First-principles data

Crystal; Space group; Case; Functional; Remark; Result; lab value
an extra Ge atom in amorphous Zr2Al2O7; -; mean over cells' lowest sites; PBEsol on r²SCAN geometries; "not checked against measurements; a learned potential made the glass"; "transition level (4+/2+) above Ev 1.57 eV; transition level (2+/0) above Ev 2.77 eV"; -
Si at the Ge site of monolayer GeS in its puckered, phosphorene-type phase (free-standing); -; -; HSE; "one charge is never the lowest in HSE06 (negative U); an unsure charge correction; such values missed their lab check"; "double acceptor level (1−/2−) above Ev 2.54 eV; double acceptor level (1−/2−) below Ec -0.08 eV; ε(-1/-2) − E_vac -3.05 eV"; -
Ge4Se3S; P-1; Ag on Ge's site, an ordered alloy, on the 2i site with 1 S + 2 Se neighbours at a mean 2.53 Å; r²SCAN+rVV10 with HSE06 band edges; "less sure for a partly filled d or f shell; a charge may not be stable; a lower state may be missing; this method missed its lab check"; "transition level (1−/3−) above Ev 1.39 eV; transition level (1−/3−) below Ec 0.07 eV"; -
trigonal Te; -; phosphorus interstitial; HSE; "an unsure finite-size correction; a lower state may be missing; spin-orbit coupling matters here, and is left out; a charge may not be stable; this method missed its lab check"; "transition level (3+/1+) above Ev 0.01 eV; transition level (3+/1+) below Ec 0.61 eV; donor level (1+/0) below Ec 0.25 eV; acceptor level (0/1−) below Ec 0.25 eV"; -
zinc-blende SZn; No. 216; substitutional silver impurity at the zinc site, global-minimum configuration found for each charge state; HSE; not checked against measurements; "acceptor level (0/1−) above Ev 0.60 eV; dε(0/-1)/dP, referenced to the VBM 5 meV/GPa; ∂(E_CBM − ε(0/-1))/∂P 59 meV/GPa"; SZn (phase not stated): defect level above the valence band 0.8 eV (for Ag, acceptor, approximate)
Al3As4In; No. 215; substitutional rhenium impurity at the aluminum site, ordered phase of the alloy; G0W0 from r²SCAN + r²SCAN relaxation energies; "spin-orbit coupling matters here, and is left out; less sure for a partly filled d or f shell; not converged with the cell's size; not checked against measurements"; "donor level (1+/0) above Ev 0.89 eV; acceptor level (0/1−) above Ev 1.92 eV"; -
diamond cubic Si; No. 227; substitutional boron dopant neighboring a substitutional selenium dopant, global-minimum configuration found for each charge state; HSE; -; "donor level (1+/0) above Ev 0.86 eV; dε(+1/0)/dP, referenced to the VBM -4 meV/GPa; ∂(E_CBM − ε(+1/0))/∂P -13 meV/GPa"; -
rhombohedral LaAlO3; R-3c; vacancy of La, net spin 5 μB at charge +2 and 4 μB at charge +1; DD-r²SCAN; -; "double donor level (2+/1+) above Ev 0.69 eV; double donor level (2+/1+) below Ec 5.56 eV"; -
CN4Si2; No. 41; substitutional bismuth impurity at the silicon site; G0W0 from r²SCAN + r²SCAN relaxation energies; "spin-orbit coupling matters here, and is left out; a charge may not be stable; an unsure finite-size correction; the carriers may be the host's own; the host's gap may be too narrow; not converged with the cell's size; not checked against measurements"; triple acceptor level (2−/3−) above Ev 6.37 eV; -
S3SeZn4; No. 215; substitutional phosphorus impurity at the sulfur site, ordered phase of the alloy; HSE; "not converged with the cell's size; the host's gap may be too narrow; not checked against measurements"; "donor level (1+/0) above Ev 0.40 eV; donor level (1+/0) below Ec 2.63 eV"; -
hexagonal La2O3; No. 164; substitutional silicon impurity at the lanthanum site neighboring a substitutional strontium impurity at the lanthanum site, global-minimum configuration found for each charge state; DD-r²SCAN; "its two charges lie on unlike sites or axes; not checked against measurements"; "transition level (0/2−) above Ev 5.42 eV; dε(0/-2)/dP, referenced to the VBM 33 meV/GPa; ∂(E_CBM − ε(0/-2))/∂P -30 meV/GPa"; -
monoclinic HfO2; P21/c; interstitial H next to interstitial O, net spin 1 μB at charge 0 and 0 μB at charge -1; HISS; "one charge is never the lowest (negative U); this method missed its lab check"; "acceptor level (0/1−) above Ev 2.10 eV; acceptor level (0/1−) below Ec 4.47 eV"; -
Al3InP4; No. 215; titanium interstitial, ordered phase of the alloy; HSE; "a lower state may be missing; less sure for a partly filled d or f shell; the host's gap may be too narrow; this method missed its lab check"; "triple donor level (3+/2+) above Ev 0.41 eV; triple donor level (3+/2+) below Ec 1.99 eV; double donor level (2+/1+) above Ev 0.97 eV; double donor level (2+/1+) below Ec 1.44 eV"; -
beta-Ga2O3; No. 12; substitutional hafnium impurity at the gallium site neighboring an oxygen self-interstitial, global-minimum configuration found for each charge state; r²SCAN; "the pair may not be bound; not checked against measurements"; "double donor level (2+/1+) above Ev 0.02 eV; dε(+2/+1)/dP, referenced to the VBM -3 meV/GPa; ∂(E_CBM − ε(+2/+1))/∂P 48 meV/GPa"; -
beta-CSi; -; substitutional boron impurity at the silicon site neighboring a carbon-on-silicon antisite defect, global-minimum configuration found for each charge state; r²SCAN; not checked against measurements; "donor level (1+/0) above Ev 0.06 eV; dε(+1/0)/dP, referenced to the VBM -5 meV/GPa; ∂(E_CBM − ε(+1/0))/∂P 2 meV/GPa"; -
2H-MoSe2; -; substitutional silver impurity at the molybdenum site; HSE; less sure for a partly filled d or f shell; "acceptor level (0/1−) above Ev 0.63 eV; acceptor level (0/1−) below Ec 0.78 eV"; -
zinc-blende BN; -; substitutional carbon impurity at the nitrogen site neighboring a substitutional magnesium impurity at the boron site, global-minimum configuration found for each charge state; HSE; not checked against measurements; "donor level (1+/0) above Ev 0.05 eV; dε(+1/0)/dP, referenced to the VBM -6 meV/GPa; ∂(E_CBM − ε(+1/0))/∂P 9 meV/GPa"; -
α-quartz O2Si; No. 154; substitutional boron impurity at the silicon site neighboring a substitutional nitrogen impurity at the oxygen site, global-minimum configuration found for each charge state; r²SCAN; "the spin is unsure; not checked against measurements"; "acceptor level (0/1−) above Ev 2.55 eV; dε(0/-1)/dP, referenced to the VBM -18 meV/GPa; ∂(E_CBM − ε(0/-1))/∂P 111 meV/GPa"; -
cubic CdTe; -; tellurium vacancy neighboring the hydrogen interstitial, global-minimum configuration found for each charge state; DD-r²SCAN; "the pair may not be bound; not checked against measurements"; "transition level (3+/1+) above Ev 0.07 eV; dε(+3/+1)/dP, referenced to the VBM -193 meV/GPa; ∂(E_CBM − ε(+3/+1))/∂P 276 meV/GPa"; -
substitutional P at the Cl site in a freestanding β-ZrNCl monolayer; -; -; dielectric-dependent range-separated hybrid r²SCAN; such values missed their lab check; "double donor level (2+/1+) above Ev 0.96 eV; double donor level (2+/1+) below Ec 2.92 eV; ε(+2/+1) − E_vac -7.01 eV; donor level (1+/0) above Ev 2.12 eV; donor level (1+/0) below Ec 1.76 eV; ε(+1/0) − E_vac -5.85 eV"; -
Se-site Pt in free-standing InSe single layer; -; -; dielectric-dependent range-separated hybrid r²SCAN; such values missed their lab check; "acceptor level (0/1−) above Ev 3.01 eV; acceptor level (0/1−) below Ec 0.17 eV; ε(0/-1) − E_vac -3.93 eV"; -
zinc interstitial in amorphous hydrogenated silicon, 10 at.% hydrogen; -; most stable site in each amorphous cell, cell-averaged; HSE06 on r²SCAN geometries; "not checked against measurements; a learned potential made the glass; charge or spin leaves the guest in some cells; an electronic state is unsure; a charge between them is left out, as it didn't stay on the guest"; transition level (2+/0) above Ev 0.32 eV; -
Cl adatom defect in free-standing monolayer BiOCl; -; -; dielectric-dependent range-separated hybrid r²SCAN; "the defect holds the carrier little better than the perfect sheet does; a charge is only barely stable; such values missed their lab check"; "double acceptor level (1−/2−) above Ev 4.85 eV; double acceptor level (1−/2−) below Ec 0.08 eV; ε(-1/-2) − E_vac -3.95 eV"; -
rhombohedral BaTiO3; R3m; Be on Ti's site; DD-RSH-CAM; -; "double donor level (2+/1+) above Ev 1.51 eV; double donor level (2+/1+) below Ec 3.68 eV"; -